First-principles data

With hybrid DFT (HSE06), we obtain for Hf₈Ru₃Pd (space group P4/mmm, no. 123) a volume of 18.8 Å³/atom. Calculations on V₂MoO₈ (space group Cmm2, no. 35) with SCAN yield a formation energy of -2.32 eV/atom. With hybrid DFT (HSE06), we obtain for ilmenite-type ZnGeO3 (space group R-3) (+1.5% shear strain between [1-100] and [0001]) a computed band gap of 4.41 eV. With LDA+U, we obtain for iron(III) bromide (space group R3̄, no. 148) (at 2 GPa) a computed smallest direct gap of 1.383 eV. With PET-MAD-S 1.6 (machine-learned potential), we obtain for CuAgGa₄As₂Te₄ (space group C222, no. 21) (at 8 GPa) a volume of 24.0 Å³/atom. Calculations on Na₂TeF₆ (space group P3̄1m, no. 162) (P-31m order with 67% unlike pairs) with DFT (r2SCAN) yield a density of 3.741 g/cm³ and a mean distance to the nearest neighbour of 2.125 Å. Calculations on perovskite KNiF3 (space group Pm-3m) (-1.5% biaxial strain in the (001) plane) with DFT (PBEsol) yield a largest spin moment on one atom of 1.487 μB, an energy relative to the unstrained cell of 4.122 meV/atom and a mean in-plane stress, positive in tension of -3.114 GPa. Measurements on unstrained KNiF3 (perovskite, Pm-3m) find an ordered moment of 1.9 μB (for Ni, neutron diffraction). With hybrid DFT (HSE06), we obtain for Lu2ZnNi2 (space group Immm) (-4.5% uniaxial strain along [100]) a volume of 17.5 Å³/atom. With PET-MAD-S 1.6 (machine-learned potential), we obtain for Zr₅Cd₂C₃ (space group R3̄m, no. 166) a lowest optical phonon at the zone centre (negative if imaginary) of 24.04 cm⁻¹. Calculations on HfZr2C2 (space group Immm) with hybrid DFT (HSE06) (remark: without LO-TO splitting) yield a highest zone-center phonon of 612 cm-1. With hybrid DFT (HSE06), we obtain for alpha-tantalum hemicarbide (space group P3̄m1, no. 164) (+3% biaxial strain in the (11-20) plane) (remark: doubtful) a mean Fermi velocity of 3.979 10⁵ m/s. Calculations on Ru₄CoPtAl₆ (space group P4/mmm, no. 123) (+1% biaxial strain in the (001) plane, other dimensions held) with DFT (r2SCAN) yield a mean distance to the nearest neighbour of 2.567 Å, a shortest distance from Pt to its first shell of neighbours of 2.682 Å and a longest distance from Pt to its first shell of neighbours of 3.013 Å. With DFT (r2SCAN), we obtain for Ta₂MoO₈ (space group Cmm2, no. 35) (+4.5% shear strain between [010] and [001]) (remark: doubtful: the cells may differ in a second way, such as a distortion that only some of them made, so their differences needn't come from the stated change) a computed smallest direct gap of 1.893 eV. With SevenNet-0 (machine-learned potential), we obtain for KTlI₂ (space group R3̄m, no. 166) a bulk modulus of 12 GPa. Calculations on Sc3Pb7 (space group Cmmm) with DFT (r2SCAN) yield a computed band gap of 0.00 eV. With BEEF-vdW, we obtain for CuHg₂GaS₄ (space group Aem2, no. 39) (remark: doubtful: it includes the strain energy of another functional's geometry) a formation energy of -0.33 eV/atom. Calculations on BaV₃O₈ (space group C2/m, no. 12) (+1% biaxial strain in the (001) plane) with PET-OMat-S (machine-learned potential) yield a volume of 16.2 Å³/atom. Calculations on scheelite-type lutetium orthovanadate (space group I4₁/a, no. 88) (+0.8% uniaxial strain along [100]) with DFT (r2SCAN) yield a lattice constant c of 10.98 Å, a density of 7.029 g/cm³, a mean distance to the nearest neighbour of 1.826 Å, a shortest distance from O to its first shell of neighbours of 1.727 Å, a longest distance from O to its first shell of neighbours of 1.732 Å and a mean transverse strain of -0.278 %. Experimentally, unstrained LuVO4 (zircon type, I41/amd) has a density of 6.23 g/cm³. Calculations on Co3Pt (space group I4/mmm) (-4.5% uniaxial strain along [001]) with AM05 yield a density of states within about 0.2 eV of the Fermi level of 1.062 states/eV per atom, a spin polarisation near the Fermi level of -71.03 % and a largest spin moment on one atom of 1.835 μB. Calculations on Si₆H₂₂N₂O₆P₂ (space group P2₁/c, no. 14) with vdW-DF-C09 (remark: doubtful: it includes the strain energy of another functional's geometry) yield a formation energy of -0.57 eV/atom. Calculations on ordered ZnSe₀.₈Te₀.₂ (space group P3m1, no. 156) with SevenNet-l3i5 (machine-learned potential) yield a shear modulus (Hill average) of 18.57 GPa, a Young's modulus (Hill average) of 49.82 GPa, an elastic constant C11 of 76.51 GPa, an elastic constant C12 of 43.49 GPa, an elastic constant C13 of 32.89 GPa and an elastic constant C33 of 100.7 GPa. Calculations on Hf₃Sn₂ (space group P4/mbm, no. 127) with DFT (PBEsol) (remark: without LO-TO splitting) yield a highest zone-center phonon of 221 cm-1. Calculations on KVCl6 (space group F-43m) with DFT (PBEsol) yield a bulk modulus of 10 GPa. Calculations on AgInSTe (space group R3m, no. 160) with PET-OMat-S (machine-learned potential) yield a lowest optical phonon at the zone centre (negative if imaginary) of 27.34 cm⁻¹.